[HSE06] rhombohedral ZnPbSeTe [R3m, No. 160]: calculated smallest direct gap = 1.665 eV, hole mass (harmonic mean over directions) = 0.372 m_e